DFT results

| compound | case | method | remark | result |
|---|---|---|---|---|
| MoCp adsorbed on Mo(110) precovered with 10.7 O per nm² | cell cross-section 1.12 nm^2 | r2SCAN+rVV10//rev-vdW-DF2 | the same calculation in rev-vdW-DF2 missed its lab check on clean surfaces; the layer has a lower arrangement that the search missed; it binds differently on the clean surface | change in E_ads with respect to the pristine surface (positive = less strongly bound) 0.21 eV |
| adsorbed SiHI3 on Cu(111) | - | optB88-vdW//rev-vdW-DF2 | the same calculation in rev-vdW-DF2 missed its lab check; some starts fell apart, so it may be short-lived | adsorption energy ΔE_ads (exothermic negative) -0.93 eV; formation energy relative to HI(g), SiH4(g) and H2(g) -2.99 eV |